| formula | space group | theory | result |
|---|---|---|---|
| PaHgBaBr6 | P-31c | r2SCAN+rVV10 | magnetisation 0.031 T |
| AlCrTe4 | P2/m | r2SCAN+rVV10 | volume 27.1 Å³ per atom |
| Zn3Au4 | I4/mmm | DFT (r2SCAN) | interband ε2 (3 eV) 5.1; interband ε2 (5 eV) 4.5 |
| Ga3Ir2RhTi3 | P-62m | DFT (r2SCAN) | plasma frequency 1.29 eV; rms Fermi velocity 2.68 ×10⁵ m/s; resistivity times mean free path 82.6 ×10⁻¹⁶ Ω m²; lowest plasma frequency 1.03 eV; highest plasma frequency 1.41 eV; resistivity times mean free path along best axis 71.8 ×10⁻¹⁶ Ω m² |